According to DFT-r2SCAN, cupromolybdite (Mo2Cu3O9) has a shear modulus G of 29 GPa and a Young's modulus (Y) of 75 GPa.